First-principles data

CaIrPtSi2 (space group P4/nmm), neutral Si interstitial, 30-atom cell, from the pure elements; r2SCAN+D3(BJ)+SOC (remark: doubtful: it includes the strain energy of another functional's geometry); formation energy: 2.6 eV
Cu₃PSe₄ (space group P-43m, No. 215), point defect Se_P×, 32-atom host supercell, chemical potentials taken from the elemental phases; PBEsol; formation energy: 0.6 eV
Ge₄Si₁₁C (space group Pm, No. 6), point defect V_Si× (site 8 of 11), 32-atom host supercell, chemical potentials taken from the elemental phases; PBEsol; formation energy: 2.7 eV
MgCdZn₄S₆ (space group P3m1, No. 156), point defect V_S× (site 4 of 6), 36-atom host supercell, chemical potentials taken from the elemental phases; PET-MAD-S 1.6+D3(BJ) (machine-learned potential); formation energy: 4.5 eV
Y₃Mn₂Ge₇ (space group P2/m, No. 10), point defect Ge_Mn×, 24-atom host supercell, chemical potentials taken from the elemental phases; PBEsol; formation energy: 1.8 eV
Mo3ReS4Se4 (space group Imm2), neutral Re-on-Se antisite (next to 3 Mo), 24-atom cell, from the pure elements; rVV10; formation energy: 5.6 eV
ZrNiInSe3 (space group Cmcm), neutral Ni vacancy, 36-atom cell, from the pure elements; PBEsol; formation energy: 0.8 eV
Cd5Hg3Se6Te2 (space group P1), neutral Cd vacancy (site 4 of 5), 32-atom cell, from the pure elements; MACE-MPA-0 (machine-learned potential); formation energy: 1.8 eV
Y₃PdAl₅ (space group P31m, No. 157), point defect V_Al× (6-fold site), 27-atom host supercell, chemical potentials taken from the elemental phases; PBEsol; formation energy: 2.6 eV
Ta5Se2, neutral Ta vacancy (next to 14 Ta) in a sheet, 28-atom cell, Se-rich; r2SCAN; formation energy: 3.9 eV
Ga₃PAs₂ (space group P3m1, No. 156), point defect V_Ga× (site 4 of 6), 36-atom host supercell, chemical potentials taken from the elemental phases; PBEsol (remark: doubtful); formation energy: 2.9 eV
MgCd₅STe₅ (space group P3m1, No. 156), point defect Cd_Te× (site 1 of 5), 36-atom host supercell, chemical potentials taken from the elemental phases; r2SCAN+D3(BJ) (remark: doubtful: it includes the strain energy of another functional's geometry); formation energy: 3.5 eV
Sc₂PbZrO₆ (space group R3, No. 146), point defect V_O× (site 2 of 2), 30-atom host supercell, chemical potentials taken from the elemental phases; PBEsol; formation energy: 5.5 eV
ordered Ga₀.₅Al₀.₅Sb (space group C222, No. 21), point defect Ga_Al× (site 2 of 2), 24-atom host supercell, chemical potentials taken from the elemental phases; AM05 (remark: doubtful: it includes the strain energy of another functional's geometry); formation energy: -0.1 eV
In4Al4P7As (space group Pm), neutral In vacancy (site 3 of 4), 32-atom cell, from the pure elements; HSE06 (remark: doubtful: it includes the strain energy of another functional's geometry); formation energy: 4.4 eV
Ba₅Ge₂Bi (space group I4/mcm, No. 140), point defect V_Ba× (8-fold site), 32-atom host supercell, chemical potentials taken from the elemental phases; r2SCAN; formation energy: 1.2 eV